Computed values

* Cs2LiInCl6 (space group Fm-3m, No. 225): HSE calculated lowest direct bandgap 4.308 eV
* B6NP5 (space group Pmm2, No. 25), +3% biaxial (001) strain at constant perpendicular cell length: HSE calculated lowest direct bandgap 1.702 eV, median of the energy distribution of optical transitions 7.308 eV, strain energy 26.34 meV per atom, direction-averaged in-plane stress σ_ip (positive for tension) 12.75 GPa